Simulation summary

[WC] Au3 Cu2 In1 (#65): density of states within about 0.4 eV of the Fermi level = 0.289 states/eV per atom
[DFT (PBEsol)] Co6AgCu (C2/m), Ir substituting for Co (next to 2 Ag, 8 Co and 2 Cu), 1 in 24: density of states within about 0.4 eV of the Fermi level = 1.199 states/eV per atom, spin polarisation near the Fermi level = -70.04 %, net spin moment of the cell = 39.15 μB, largest spin moment on one atom = 1.773 μB
[HSE06 hybrid DFT] delta-MoN (P63mc), Ag substituting for Mo (site 1 of 2), 1 in 16: density of states within about 0.4 eV of the Fermi level = 0.253 states/eV per atom
[r2SCAN+SOC] Ca2 Ga4 Pt1 Zn3 (#115) (remark: doubtful): density of states within about 0.4 eV of the Fermi level = 0.365 states/eV per atom
[r2SCAN meta-GGA] Se5 Te1 Y5 (#2), neutral krypton at an interstitial site (Krᵢ), supercell size: 33 atoms: density of states within about 0.4 eV of the Fermi level = 0.330 states/eV per atom
[DFT (PBEsol)] Au3Ag2Zn2 (C2/m), Al substituting for Zn, 1 in 8: density of states within about 0.4 eV of the Fermi level = 0.251 states/eV per atom
[r2SCAN meta-GGA] Ti4AuN3 (P63/mmc), Cl substituting for N (site 1 of 2), 16.7% Cl: density of states within about 0.4 eV of the Fermi level = 0.557 states/eV per atom
[rVV10] Pt2 Se10 Ta2 Ti1 (#1), neutral selenium-site vacancy (V_Se) (site 3 of 10), supercell size: 30 atoms: density of states within about 0.4 eV of the Fermi level = 0.429 states/eV per atom